## an O vacancy holding two H in amorphous In-Zn oxide (In:Zn = 1:2), mean over sites, Fermi level at the conduction band minimum, against ½O2 and ½H2
HSE06 (relaxed in HSE06) results
remark: a learned potential made the glass; not checked against measurements
E_form, charge state +2: 1.95 eV
E_form, charge state 0: 3.42 eV